First-principles data

crystal & space group & case & method & remark & result \\
\hline
Cd4Zn2Al & I4/mmm & - & MACE-MPA-0 (machine-learned potential) & doubtful: it relaxed to a cell whose proportions differ from the given one's by over 8% & lowest zone-center optical phonon frequency (negative if imaginary) -41.63 cm⁻¹ \\
Cu3Y2LaO6 & C2/m & - & PBEsol+U & - & calculated band gap 2.91 eV \\
GaIn3S4Te2 & P1 & - & DFT-r2SCAN & - & heat of formation -0.63 eV atom⁻¹ \\
Hf3Se4Te2 & C2/m & -3% biaxial strain in the (100) plane & rVV10 & - & average volume per atom 27.3 Å^3/atom \\
Sr2BiF2 & I4/mmm & - & DFT-HSE06 & without LO-TO splitting & highest phonon wavenumber at q = 0 (without LO–TO splitting) 298 cm⁻¹ \\
Fe5NiGa2 & I4/mmm & - & PET-OMat-S (machine-learned potential) & - & Debye temperature ΘD from the average sound velocity 389.5 K \\
GaCr3 & Fm-3m & - & DFT-r2SCAN & - & DOS within ~0.2 eV of EF 0.197 states/eV per atom; ⟨vF⟩ 2.932 10⁵ m/s; degree of spin polarisation around EF -67.63 %; max. atomic spin moment ms 2.869 Bohr magnetons \\
Zr6PtPd & Pm-3 & - & r2SCAN+SOC & - & DOS within ~0.2 eV of EF 1.095 states/eV per atom \\